First-principles data

An O atom (of a hydroxyl; neighbours Zn at 2.00 Å (which has 4 O), In at 2.17 Å (5 O); H at 0.970 Å; 0.97 Å from the defect) at interstitial H (charge +1; as a hydroxyl; nearest metals Zn at 2.4 Å, Ga at 2.5 Å, In at 2.8 Å, In at 2.9 Å and Zn at 2.9 Å) in a-InGaZnO4 was studied in LAK with a full core hole on r2SCAN geometries (remark: such values missed their lab check; a learned potential made the glass; includes a lasting rearrangement of the glass), where its O K-edge absorption onset shift relative to the same atom without the defect equals 1.27 eV and its O K-edge absorption centroid shift relative to the same atom without the defect equals 0.47 eV.